Simulation summary

[DFT-r2SCAN] monoclinic In3Ga2PAs4 (Cm), neutral Ga antisite on the As site (GaAs) (site 4 of 4), vs. pure elements, 30 atoms/cell (remark: doubtful): formation energy = 2.1 eV
[rev-vdW-DF2] rhombohedral CdAl4P4Se (R3m), neutral vacant P site (VP) (site 2 of 4), vs. pure elements, 40 atoms/cell (remark: doubtful: it includes the strain energy of another functional's geometry): formation energy = 4.0 eV
[DFT-HSE06] tetragonal Ca2Pt4AuSn3 (P-4m2), neutral vacant Pt site (VPt) (site 1 of 3), vs. pure elements, 30 atoms/cell (remark: doubtful: it includes the strain energy of another functional's geometry): formation energy = 1.7 eV
[PET-OMat-S (machine-learned potential)] Zn5Se3Te2 (R3m), neutral Se-on-Te antisite (site 1 of 2), 40-atom cell, from the pure elements: formation energy = -0.5 eV